Computed values

BaCo2Ga5 (space group Immm); vdW-DF2; density of states within about 0.2 eV of the Fermi level 0.559 states/eV per atom
Rb2CuNiCl6 (space group P-3m1); PBEsol+SOC; density of states within about 0.2 eV of the Fermi level 0.545 states/eV per atom; largest spin moment on one atom 1.446 μB; largest orbital moment on one atom, in size 0.147 μB
Pt2SeO (space group P4/mmm); LDA; density of states within about 0.2 eV of the Fermi level 0.630 states/eV per atom; mean Fermi velocity 7.155 10⁵ m/s
Ti2Nb2WRu3 (space group P4mm); WC; density of states within about 0.2 eV of the Fermi level 0.559 states/eV per atom
TiPtAg2 (space group P21/m), at the lattice parameters of TiPtCo2; HSE06; density of states within about 0.2 eV of the Fermi level 0.425 states/eV per atom
MgNi2Al (space group P4/mmm); HSE06; density of states within about 0.2 eV of the Fermi level 0.367 states/eV per atom; mean Fermi velocity 6.412 10⁵ m/s
Mg3In2Si3 (space group Immm); r2SCAN; density of states within about 0.2 eV of the Fermi level 0.344 states/eV per atom
NpRh2Ge2 (space group I4/mmm); MGGAC; density of states within about 0.2 eV of the Fermi level 1.081 states/eV per atom; spin polarisation near the Fermi level 60.02 %; largest spin moment on one atom 3.582 μB
TaPd (space group P4/nmm); LDA+SOC; density of states within about 0.2 eV of the Fermi level 0.566 states/eV per atom; mean Fermi velocity 4.363 10⁵ m/s; shear modulus (Hill average) 69.89 GPa; Young's modulus (Hill average) 191.2 GPa; elastic constant C11 285.0 GPa; elastic constant C12 256.1 GPa
Ti2PdNiSi4 (space group Pm); r2SCAN; density of states within about 0.2 eV of the Fermi level 0.375 states/eV per atom
Sr2Pd3ZnGe4 (space group P-4m2), -0.5% uniaxial strain along [001]; r2SCAN+SOC; density of states within about 0.2 eV of the Fermi level 0.416 states/eV per atom; energy relative to the unstrained cell 0.041 meV/atom; uniaxial stress, positive in tension -0.362 GPa
L11 PtCu (space group R-3m), +0.8% biaxial strain in the (10-10) plane; OFR2; density of states within about 0.2 eV of the Fermi level 0.428 states/eV per atom; mean Fermi velocity 7.404 10⁵ m/s; energy relative to the unstrained cell 1.597 meV/atom; mean in-plane stress, positive in tension 2.777 GPa